crystal, space group, system, theory, remark, calculated electronic band gap [eV]
BaNiGe2, P21/m, -, HSE06, -, 0.0
SnSTe, Imma, "(110) surface, 5.5 Å film", HSE06, -, 0.7
Ga3PAs2(100) surface, C2, t_film = 11.8 Å, MS0, -, 1.2
Ba2Pd2SeS3, Pm, -, ωB97X, -, 5.6
UPO4Cl, Cmcm, -, GGA-PBEsol, doubtful, 0.0
PbMgAsO4F, C2/c, -, HSE03, -, 4.5
Ta2W3Mo2 intermetallic, -, "(10-11)-cut slab, around 11 Å in thickness, indices relative to the ordered structure's axes", HSE06, -, 0.0
yttrium silver tin telluride YAgSnTe3, P2_1/m, "(001) surface plane, t_film = 9.4 Å", HISS+SOC, -, 1.6